DFT results

R3m InGaZnO4 with Ti substituted for 4% of the Zn atoms (4.9×10²⁰ cm⁻³), Ga and Zn on separate crystal planes, periodically arranged neutral dopants, cell fixed to the undoped r2SCAN one, spin-orbit interaction omitted / r2SCAN meta-GGA (remark: not checked against measurements) / mean energy of the second-lowest Ti d level in the conduction band above the valence band edge 4.51 eV / E_min − E_VBM of the second-lowest Ti d level in the conduction band 4.38 eV / second-lowest Ti d CB-level top, E − E_VBM 4.59 eV / percent occupancy of the second-lowest Ti d resonant level in the conduction band 0.0 % / Ti-projected weight of the second-lowest Ti d level within the conduction band 59 %